DFT results

titanium molybdenum boride TiMoB<sub>4</sub> (space group Immm, #71) by r²SCAN → average net Bader charge per Ti atom 1.54 e, average net Bader charge per Mo atom 0.99 e, average net Bader charge per B atom -0.63 e
CdSb<sub>2</sub>Se<sub>4</sub> (space group C2/m, #12) by r2SCAN+rVV10 → average net Bader charge per Cd atom 0.88 e, average net Bader charge per Sb atom 1.01 e, average net Bader charge per Se atom -0.73 e
La-Ag compound LaAg<sub>5</sub> (space group P6/mmm, #191) by r²SCAN → average net Bader charge per La atom 1.59 e, average net Bader charge per Ag atom -0.32 e
Ti3MnRh2Ga3 (space group P-62m) by r²SCAN → average net Bader charge per Ti atom 1.26 e, average net Bader charge per Mn atom -1.25 e, average net Bader charge per Rh atom -1.05 e, average net Bader charge per Ga atom -0.14 e
yttrium gold oxide YAu<sub>2</sub>O<sub>4</sub> (space group C2/c, #15) by r²SCAN → average net Bader charge per Y atom 2.30 e, average net Bader charge per Au atom 0.97 e, average net Bader charge per O atom -1.06 e
calcium pyroniobate (Ca<sub>2</sub>Nb<sub>2</sub>O<sub>7</sub>) (space group P2<sub>1</sub>, #4) by r²SCAN → average net Bader charge per Ca atom 1.63 e, average net Bader charge per Nb atom 2.84 e, average net Bader charge per O atom -1.28 e
perovskite RbUO<sub>3</sub> by r2SCAN+U → average net Bader charge per Rb atom 0.84 e, average net Bader charge per U atom 2.84 e, average net Bader charge per O atom -1.22 e
lithium silver ruthenium bromide LiAgRuBr<sub>6</sub> (space group P-31c, #163) by r2SCAN+rVV10 → average net Bader charge per Li atom 0.90 e, average net Bader charge per Ag atom 0.59 e, average net Bader charge per Ru atom 1.05 e, average net Bader charge per Br atom -0.42 e
Zr-Ga-Al compound ZrGaAl<sub>6</sub> (space group Cmmm, #65) by r²SCAN → average net Bader charge per Zr atom 0.85 e, average net Bader charge per Ga atom -0.94 e, average net Bader charge per Al atom 0.01 e
cesium promethium holmium sulfide Cs<sub>3</sub>Pm<sub>2</sub>HoS<sub>6</sub> (space group C2/m, #12) by r2SCAN+rVV10 → average net Bader charge per Cs atom 0.79 e, average net Bader charge per Pm atom 1.96 e, average net Bader charge per Ho atom 1.98 e, average net Bader charge per S atom -1.38 e
Ba-Mg-Ag compound Ba<sub>2</sub>MgAg<sub>2</sub> (space group C2/m, #12) by r²SCAN → average net Bader charge per Ba atom 1.07 e, average net Bader charge per Mg atom 0.95 e, average net Bader charge per Ag atom -1.55 e
Ta3Nb3B4 (space group Amm2) by r²SCAN → average net Bader charge per Ta atom 1.07 e, average net Bader charge per Nb atom 0.73 e, average net Bader charge per B atom -1.35 e
HfSbTe (space group Immm) by r2SCAN+rVV10 → average net Bader charge per Hf atom 1.61 e, average net Bader charge per Sb atom -0.74 e, average net Bader charge per Te atom -0.87 e
Sc<sub>2</sub>Fe<sub>2</sub>B<sub>2</sub>C (space group C2/m, #12) by r²SCAN → average net Bader charge per Sc atom 1.68 e, average net Bader charge per Fe atom -0.01 e, average net Bader charge per B atom -0.92 e, average net Bader charge per C atom -1.50 e
Y<sub>4</sub>SiSb<sub>2</sub> (space group I-42d, #122) by r2SCAN+rVV10 → average net Bader charge per Y atom 1.53 e, average net Bader charge per Si atom -2.26 e, average net Bader charge per Sb atom -1.93 e
Cs2Rb3KBr6 (space group C2/m) by r2SCAN+rVV10 → average net Bader charge per Cs atom 0.82 e, average net Bader charge per Rb atom 0.84 e, average net Bader charge per K atom 0.86 e, average net Bader charge per Br atom -0.84 e
hexagonal CePd₂In (space group No. 194) by r²SCAN → average net Bader charge per Ce atom 1.53 e, average net Bader charge per Pd atom -0.89 e, average net Bader charge per In atom 0.25 e
C<sub>6</sub>H<sub>18</sub>Cl<sub>2</sub>O<sub>6</sub>P<sub>2</sub>Pd (space group Cc, #9) by r2SCAN+rVV10 → average net Bader charge per Pd atom 0.25 e, average net Bader charge per H atom 0.07 e, average net Bader charge per C atom 0.39 e, average net Bader charge per P atom 2.76 e, average net Bader charge per O atom -1.36 e, average net Bader charge per Cl atom -0.60 e
hafnium copper silicide Hf<sub>3</sub>CuSi<sub>3</sub> (space group C2/m, #12) by r²SCAN → average net Bader charge per Hf atom 1.40 e, average net Bader charge per Cu atom -0.71 e, average net Bader charge per Si atom -1.16 e
CaIn2Sb2 (space group P63/mmc) by r2SCAN+rVV10 → average net Bader charge per Ca atom 1.43 e, average net Bader charge per In atom 0.41 e, average net Bader charge per Sb atom -1.13 e
cobalt pyrovanadate (Co<sub>2</sub>V<sub>2</sub>O<sub>7</sub>) (space group P2<sub>1</sub>/c, #14) by r2SCAN+U → average net Bader charge per Co atom 1.50 e, average net Bader charge per V atom 2.28 e, average net Bader charge per O atom -1.08 e
Sr3Zn4Sn4 (space group Immm) by r²SCAN → average net Bader charge per Sr atom 1.40 e, average net Bader charge per Zn atom -0.32 e, average net Bader charge per Sn atom -0.73 e
Ti-Ni-Ga compound Ti<sub>6</sub>Ni<sub>5</sub>Ga (space group P-1, #2) by r²SCAN → average net Bader charge per Ti atom 1.26 e, average net Bader charge per Ni atom -1.31 e, average net Bader charge per Ga atom -0.97 e
Sr-Rh-Sn compound Sr<sub>3</sub>Rh<sub>2</sub>Sn<sub>4</sub> (space group C2/m, #12) by r²SCAN → average net Bader charge per Sr atom 1.35 e, average net Bader charge per Rh atom -0.98 e, average net Bader charge per Sn atom -0.53 e